Calculated properties

amorphous In-Zn oxide (In:Zn = 5:1), O atom (bonded to 3 In and 1 Zn; 2.83 Å from the defect) at an O vacancy with one H 2.8 Å away (charge -1; as H on metal; the missing O was bonded to 3 In; the metals nearest to the vacant site are In at 1.5 Å, In at 1.9 Å, In at 2.3 Å, In at 2.8 Å and In at 3.4 Å) | LAK on r2SCAN geometries (remark: such values missed their lab check; a learned potential made the glass; metals trap two of the electrons, and in HSE06 such forms are almost never as stable as charge +1) | C_Q(¹⁷O): -2.05 MHz
amorphous InGaZnO_x (In/Ga/Zn molar ratio 2/1/3), O atom (bonded to 2 In and 1 Ga; to 2 In, 1 Ga and 1 Zn without the defect; 1.62 Å from the defect) at interstitial H (charge -1; as a hydroxyl; nearest metals Zn at 2.1 Å, Zn at 2.3 Å, Zn at 2.4 Å, In at 2.5 Å and In at 2.7 Å) | HSE06 on r2SCAN geometries (remark: such values missed their lab check; a learned potential made the glass; the structure isn't a minimum in HSE06; metals trap two of the electrons, and in HSE06 such forms are almost never as stable as charge +1; includes a lasting rearrangement of the glass) | C_Q(¹⁷O): -3.97 MHz
amorphous InGaZnO_x (In/Ga/Zn molar ratio 1/4/1), O atom (bonded to 3 Ga; 2.67 Å from the defect) at an O vacancy holding two H (charge +2; as one H on metal and a hydroxyl; the missing O was bonded to 2 Ga and 1 Zn; nearest metals Ga at 1.8 Å, Ga at 1.9 Å, Zn at 2.6 Å, Ga at 2.9 Å and Ga at 3.7 Å) | LAK on r2SCAN geometries (remark: such values missed their lab check; a learned potential made the glass) | C_Q(¹⁷O): 5.67 MHz
amorphous GaZnO_x (Ga/Zn = 2/1), O atom (bonded to 3 Ga; 2.89 Å from the defect) at an O vacancy (charge +2; the missing O was bonded to 2 Ga and 1 Zn; nearest metals Zn at 2.4 Å, Ga at 2.5 Å, Ga at 2.8 Å, Ga at 2.9 Å and Zn at 3.3 Å) | r²SCAN (remark: such values missed their lab check; a learned potential made the glass) | C_Q(¹⁷O): 4.75 MHz | η (EFG): 0.45
amorphous In-Ga oxide (In:Ga = 1:1), O atom (bonded to 3 Ga; 2.65 Å from the defect) at interstitial H (charge -1; as a hydroxyl; nearest metals Ga at 2.4 Å, In at 2.7 Å, In at 2.8 Å, Ga at 3.0 Å and Ga at 3.1 Å) | r²SCAN (remark: such values missed their lab check; a learned potential made the glass; it may ionize in a larger cell; metals trap two of the electrons, and in HSE06 such forms are almost never as stable as charge +1) | C_Q(¹⁷O): 4.83 MHz | η (EFG): 0.48
Ga2O3 in the amorphous phase, O atom (bonded to 3 Ga; 3.75 Å from the defect) at an O vacancy (charge +2; the missing O was bonded to 3 Ga; nearest metals Ga at 1.9 Å, Ga at 2.1 Å, Ga at 2.4 Å, Ga at 3.5 Å and Ga at 3.5 Å) | HSE06 on r2SCAN geometries (remark: such values missed their lab check; a learned potential made the glass) | C_Q(¹⁷O): 5.55 MHz
amorphous In-Ga-Zn oxide (In:Ga:Zn = 2:3:1), O atom (bonded to 1 In, 1 Ga and 1 Zn; 2.73 Å from the defect) at an O vacancy (charge +2; the missing O was bonded to 2 In and 1 Ga; nearest metals In at 1.7 Å, Ga at 2.1 Å, In at 2.5 Å, Ga at 2.8 Å and Zn at 3.0 Å) | LAK on r2SCAN geometries (remark: such values missed their lab check; a learned potential made the glass; includes a lasting rearrangement of the glass) | C_Q(¹⁷O): 5.54 MHz
amorphous InZnO_x (In/Zn = 2/1), O atom (bonded to 3 In and 1 Zn; 3.86 Å from the defect) at an O vacancy (charge +2; the missing O was bonded to 2 In and 2 Zn; nearest metals Zn at 2.0 Å, In at 2.2 Å, Zn at 2.3 Å, In at 2.4 Å and In at 3.6 Å) | HSE06 on r2SCAN geometries (remark: such values missed their lab check; a learned potential made the glass; includes a lasting rearrangement of the glass) | C_Q(¹⁷O): -3.50 MHz
amorphous In-Ga oxide (In:Ga = 1:5), O atom (bonded to 3 Ga at 1.84 to 2.05 Å), defect-free, quenched sample 3 | r2SCAN with semicore states (remark: such values missed their lab check; a learned potential made the glass) | C_Q(¹⁷O): 4.73 MHz
amorphous GaZnO_x (Ga/Zn = 1/2), O atom (bonded to 1 Ga and 2 Zn; 1.89 Å from the defect) at interstitial H (charge +1; as a hydroxyl; nearest metals Ga at 2.5 Å, Zn at 2.5 Å, Zn at 2.8 Å, Ga at 3.0 Å and Zn at 3.3 Å) | HSE06 on r2SCAN geometries (remark: such values missed their lab check; a learned potential made the glass; includes a lasting rearrangement of the glass) | C_Q(¹⁷O): 4.02 MHz
amorphous In-Ga oxide (In:Ga = 1:2), O atom (bonded to 1 In and 2 Ga; 2.63 Å from the defect) at an O vacancy with one H 4.3 Å away (charge +1; as H on metal; the missing O was bonded to 1 In and 2 Ga; the metals nearest to the vacant site are Ga at 1.9 Å, In at 2.0 Å, Ga at 2.3 Å, In at 2.9 Å and Ga at 3.5 Å) | LAK on r2SCAN geometries (remark: such values missed their lab check; a learned potential made the glass) | C_Q(¹⁷O): 6.23 MHz
amorphous InGaZnO_x (In/Ga/Zn molar ratio 1/1/2), O atom (bonded to 2 Ga and 1 Zn; 2.91 Å from the defect) at interstitial H (charge -1; as a hydroxyl; nearest metals Zn at 2.4 Å, Zn at 2.5 Å, Zn at 2.5 Å, Ga at 2.5 Å and Zn at 2.9 Å) | LAK on r2SCAN geometries (remark: such values missed their lab check; a learned potential made the glass; it may ionize in a larger cell; metals trap two of the electrons, and in HSE06 such forms are almost never as stable as charge +1) | C_Q(¹⁷O): 5.01 MHz
amorphous InZnO_x (In/Zn = 1/2), O atom (bonded to 4 In; 2.88 Å from the defect) at interstitial H (charge +1; as a hydroxyl; nearest metals Zn at 2.4 Å, Zn at 2.5 Å, Zn at 2.5 Å, In at 2.6 Å and Zn at 2.6 Å) | HSE06 on r2SCAN geometries (remark: such values missed their lab check; a learned potential made the glass) | C_Q(¹⁷O): 1.91 MHz
amorphous GaZnO_x (Ga/Zn = 1/1), O atom (bonded to 2 Ga and 1 Zn; 3.46 Å from the defect) at interstitial H (charge +1; as a hydroxyl; nearest metals Zn at 2.2 Å, Zn at 2.5 Å, Ga at 2.7 Å, Zn at 2.7 Å and Ga at 2.8 Å) | LAK on r2SCAN geometries (remark: such values missed their lab check; a learned potential made the glass; includes a lasting rearrangement of the glass) | C_Q(¹⁷O): 5.21 MHz
amorphous InGaZnO_x (In/Ga/Zn molar ratio 3/2/1), O atom (neighbours Zn at 1.99 Å (which has 4 O), In at 2.07 Å (6 O), In at 2.11 Å (6 O), In at 2.61 Å (5 O); 2.44 Å from the defect) at interstitial H (charge -1; as H on metal; nearest metals In at 1.8 Å, In at 1.9 Å, Zn at 3.0 Å, In at 3.2 Å and Ga at 3.2 Å) | LAK on r2SCAN geometries (remark: such values missed their lab check; a learned potential made the glass; usually not the lowest form at this charge; includes a lasting rearrangement of the glass) | C_Q(¹⁷O): -3.39 MHz | η (EFG): 0.82
amorphous In-Ga-Zn oxide (In:Ga:Zn = 1:3:2), O atom (bonded to 1 In, 1 Ga and 1 Zn at 1.83 to 2.24 Å), defect-free, quenched sample 8 | LAK on r2SCAN geometries (remark: such values missed their lab check; a learned potential made the glass) | C_Q(¹⁷O): -4.89 MHz
amorphous InGaO_x (In/Ga = 2/1), O atom (bonded to 3 In and 1 Ga; 3.70 Å from the defect) at an O vacancy holding two H (charge +2; as one H on metal and a hydroxyl; the missing O was bonded to 1 In and 2 Ga; nearest metals Ga at 2.0 Å, Ga at 2.1 Å, In at 2.4 Å, In at 3.0 Å and Ga at 3.7 Å) | LAK on r2SCAN geometries (remark: such values missed their lab check; a learned potential made the glass) | C_Q(¹⁷O): 1.83 MHz
amorphous InGaZnO4 of low density (5.53 g/cm³), O atom (bonded to 3 In and 1 Zn; 3.16 Å from the defect) at an O vacancy holding two H (charge 0; as two H on metals; the missing O was bonded to 3 In and 1 Ga; nearest metals Ga at 1.9 Å, In at 2.3 Å, In at 2.4 Å, In at 2.8 Å and Zn at 3.3 Å) | r²SCAN (remark: such values missed their lab check; a learned potential made the glass; includes a lasting rearrangement of the glass) | C_Q(¹⁷O): -1.80 MHz | η (EFG): 0.09
amorphous InGaZnO_x (In/Ga/Zn molar ratio 2/1/2), O atom (bonded to 1 In, 1 Ga and 1 Zn at 1.82 to 2.12 Å), pristine structure from quench run 7 | LAK on r2SCAN geometries (remark: such values missed their lab check; a learned potential made the glass) | C_Q(¹⁷O): 4.88 MHz
amorphous GaZnO_x (Ga/Zn = 5/1), O atom (bonded to 2 Ga and 1 Zn at 1.85 to 1.94 Å), pristine structure from quench run 5 | r2SCAN with semicore states (remark: such values missed their lab check; a learned potential made the glass) | C_Q(¹⁷O): 6.70 MHz
amorphous InZnO_x (In/Zn = 1/5), O atom (bonded to 1 In and 3 Zn; 3.45 Å from the defect) at an O vacancy (charge 0; the missing O was bonded to 1 In and 3 Zn; nearest metals Zn at 1.6 Å, Zn at 2.1 Å, Zn at 2.3 Å, In at 2.6 Å and Zn at 3.3 Å) | LAK on r2SCAN geometries (remark: such values missed their lab check; a learned potential made the glass; the sign means little, as η is near 1) | C_Q(¹⁷O): 2.07 MHz
amorphous InGaZnO_x (In/Ga/Zn molar ratio 5/1/6), O atom (bonded to 2 In and 1 Zn; 2.95 Å from the defect) at an O vacancy holding two H (charge +2; as one H on metal and a hydroxyl; the missing O was bonded to 2 In and 1 Ga; nearest metals Ga at 1.8 Å, In at 2.3 Å, In at 2.4 Å, Zn at 3.4 Å and Zn at 3.7 Å) | r²SCAN (remark: such values missed their lab check; a learned potential made the glass; the sign means little, as η is near 1) | C_Q(¹⁷O): 4.59 MHz | η (EFG): 0.97
amorphous InZnO_x (In/Zn = 1/3), O atom (bonded to 3 In; 2.91 Å from the defect) at an O vacancy holding two H (charge +2; as one H on metal and a hydroxyl; the missing O was bonded to 1 In and 3 Zn; nearest metals In at 1.9 Å, Zn at 2.2 Å, Zn at 2.2 Å, Zn at 2.3 Å and In at 3.3 Å) | LAK on r2SCAN geometries (remark: such values missed their lab check; a learned potential made the glass) | C_Q(¹⁷O): 4.23 MHz
amorphous InGaZnO_x (In/Ga/Zn molar ratio 4/1/1), O atom (bonded to 3 In and 2 Zn; 3.43 Å from the defect) at interstitial H (charge +1; as a hydroxyl; nearest metals Zn at 2.5 Å, In at 2.6 Å, In at 2.6 Å, In at 3.3 Å and Zn at 3.4 Å) | HSE06 on r2SCAN geometries (remark: such values missed their lab check; a learned potential made the glass) | C_Q(¹⁷O): -1.91 MHz